First-principles data

RPBE//rev-vdW-DF2 predicts that the reaction Rh(CH2CHCHCH2)Cp(g) + 1/4 CH3CH2OH(g) → Rh(s) + CpH(g) + CH2CHCHCH2(g) + 1/4 CH2CO(g) (remark: this method missed its lab check, putting depositions too far uphill) has a reaction energy from total electronic energies of 0.30 eV, a ΔG at 200 °C with each gas at 1 bar of -0.66 eV, a ΔG at 300 °C with each gas at 1 bar of -0.85 eV and a ΔG at 400 °C with each gas at 1 bar of -1.03 eV.

optB88-vdW//rev-vdW-DF2 predicts that the reaction Mo((CH3)3CN)2Cl2(g) + 2 Zn(C2H5)2(g) → Mo(s) + 2 Zn(C2H5)Cl(g) + 2 CH3C(CH2)CH3(g) + 2 C2H4(g) + 2 H2(g) + N2(g) (remark: this method missed its lab check, putting depositions too far uphill) has a reaction energy from total electronic energies of 2.71 eV, a ΔG at 200 °C with each gas at 1 bar of -2.11 eV, a ΔG at 300 °C with each gas at 1 bar of -2.97 eV and a ΔG at 400 °C with each gas at 1 bar of -3.83 eV.

optB88-vdW//rev-vdW-DF2 predicts that the reaction RuF5(g) + 5/2 H2(g) → Ru(s) + 5 HF(g) (remark: this method missed its lab check, putting depositions too far uphill) has a reaction energy from total electronic energies of -4.01 eV, a ΔG at 200 °C with each gas at 1 bar of -4.68 eV, a ΔG at 300 °C with each gas at 1 bar of -4.89 eV and a ΔG at 400 °C with each gas at 1 bar of -5.09 eV.